ωB97X-D3(BJ) predicts that the gas-phase reaction between SiH₂(CH₃)₂ and atomic Br yielding SiH(CH₃)₂ and HBr by abstraction has a Si-H distance (reacting bond in the first reactant) of 1.49 Å, a Si-H Mayer bond order (reacting bond in the first reactant) of 0.95 and a Hirshfeld charge on the Si in the first reactant of 0.34 e.

ωB97X-D3(BJ) predicts that gaseous SiH2(NH2) (name: amidodihydridosilicon) has a Si-H distance (center to ligand) of 1.491 Å, a Si-N distance of 1.727 Å, a H-Si-H angle of 111 degrees and a H-Si-N angle of 107 degrees.

PBE0-D3(BJ) gives gaseous SiH2(PH3) a Si-H distance (centre to ligand) of 1.526 Å, a Si-P distance (centre to ligand) of 2.290 Å, an intrinsic atomic orbital charge on the central Si of -0.14 e and a Bader charge on the central Si of 1.35 e.

ωB97X-D3(BJ) gives gaseous SiH3(vinyl) (name: vinylsilane) a Si-H distance (center to ligand) of 1.485 Å, a Si-C distance (center to ligand) of 1.862 Å, a smallest C-Si-H angle of 109 degrees, a largest C-Si-H angle of 111 degrees, a smallest H-Si-H angle of 108 degrees and a largest H-Si-H angle of 109 degrees.

ωB97X-D3(BJ) gives the reactant complex of the gas-phase ligand exchange SiH3N(CH3)2 + Zn(C2H5)2 → SiH2(CH2CH3)(N(CH3)2) + ZnH(C2H5) (spin singlet) a Si-H distance (bond that the reaction breaks) of 1.48 Å, a Si-H Mayer bond order (bond that the reaction breaks) of 0.95, a Zn-C distance (bond that the reaction breaks) of 1.98 Å, a Zn-C Mayer bond order (bond that the reaction breaks) of 0.96, a Si-C distance (bond that the reaction forms) of 3.44 Å and a Si-C Mayer bond order (bond that the reaction forms) of 0.03.

ωB97X-D3(BJ) gives the gas-phase oxidative addition NiCl2 + SiH4 → NiH(SiH3)Cl2 (remark: spin-contaminated; a species has a lower, rearranged form; a species is a high-lying singlet, not what would really form) a Si-H distance (broken bond, in the product) of 3.98 Å, a Si-H Mayer bond order (broken bond, in the product) of 0.05, a Ni-Si distance (new bond in the product) of 2.41 Å, a Ni-Si Mayer bond order (new bond in the product) of 0.52, a Ni-H distance (new bond in the product) of 1.57 Å and a Ni-H Mayer bond order (new bond in the product) of 0.56.

B3LYP-D4/C-PCM gives the intermediate in the aqueous cleavage of the Si-H bond of Si(OSiH3)3-H (a cluster model of silicon's native oxide) by water (helped by F⁻) (3 further explicit waters, etchant at 1 mol/L, associative path; at this point: adduct) a Si-H distance (bond to the leaving group) of 1.481 Å.

ωB97X-D3(BJ) gives the transition state for the gas-phase abstraction reaction SiH₃N(CH₃)₂ + CH₃ → SiH₂N(CH₃)₂ + CH₄ (doublet PES) a Si-H distance (breaking bond) of 1.62 Å, a Si-H Mayer bond order (breaking bond) of 0.70, a C-H distance (forming bond) of 1.60 Å and a C-H Mayer bond order (forming bond) of 0.30.

ωB97X-D3(BJ) gives the transition state of the gas-phase protolysis SiH4 + HCl → SiH3Cl + H2 (singlet path) a Si-H distance (breaking bond) of 1.71 Å, a Si-H Mayer bond order (breaking bond) of 0.41, a H-Cl distance (breaking bond) of 1.73 Å, a H-Cl Mayer bond order (breaking bond) of 0.27, a Si-Cl distance (forming bond) of 2.50 Å and a Si-Cl Mayer bond order (forming bond) of 0.56.

ωB97X-D3(BJ) predicts that gaseous SiHCl3 (name: trichlorosilane (TCS)) has a Si-H distance of 1.465 Å, a Si-Cl distance (center to ligand) of 2.027 Å, a Cl-Si-Cl angle of 109 degrees and a Cl-Si-H angle of 110 degrees.

B3LYP-D4/C-PCM predicts that the first transition state in the aqueous cleavage of the Si-H bond of SiH(SiH3)2-H (a cluster model of silicon) by OH⁻ (no further explicit waters, etchant at 1 mol/L, associative path; at this point: Si-O forms) has a Si-H distance (bond to the leaving group) of 1.487 Å, a magnitude of the imaginary frequency of 78 cm-1, a Si-O distance (forming bond) of 3.187 Å and an angle between the forming bond and the bond to the leaving group of 73 degrees.

B3LYP-D4/C-PCM gives the intermediate in the aqueous oxidation of the Si-H bond of Si(SiH3)2(OH)-H (a cluster model of silicon) by H2O2 (3 further explicit waters, etchant at 1 mol/L, multistep oxidation; at this point: adduct) a Si-H distance (bond to the leaving group) of 1.481 Å.

B3LYP-D4/C-PCM predicts that the second transition state in the aqueous cleavage of the Si-H bond of Si(OSiH3)2(SiH3)-H (a cluster model of silicon's native oxide) by OH⁻ (3 further explicit waters, etchant at 1 mol/L, associative path; at this point: Si-H breaks and 2 H transfers) has a Si-H distance (bond to the leaving group) of 2.696 Å and a magnitude of the imaginary frequency of 644 cm-1.

ωB97X-D3(BJ) gives the gas-phase silylation SiH2I2 + SiH4 → SiH3SiHI2 + H2 a Si-H distance (reacting bond in the first reactant) of 1.48 Å, a Si-H Mayer bond order (reacting bond in the first reactant) of 0.94, a Hirshfeld charge on the Si in the first reactant of 0.24 e, a H-Si distance (reacting bond in the second reactant) of 1.48 Å and a H-Si Mayer bond order (reacting bond in the second reactant) of 0.96.

B3LYP-D4/C-PCM predicts that the second transition state in the aqueous oxidation of the Si-H bond of Si(SiH3)F2-H (a cluster model of silicon) by peracetic acid (3 further explicit waters, etchant at 1 mol/L, multistep oxidation; at this point: H-O forms, Si-H breaks, O-O breaks and H transfer) has a Si-H distance (bond to the leaving group) of 1.576 Å and a magnitude of the imaginary frequency of 544 cm-1.

B3LYP-D4/C-PCM gives the intermediate in the aqueous oxidation of the Si-H bond of Si(OSiH3)2(SiH3)-H (a cluster model of silicon's native oxide) by HO2⁻ (3 further explicit waters, etchant at 1 mol/L, multistep oxidation; at this point: adduct) a Si-H distance (bond to the leaving group) of 1.491 Å.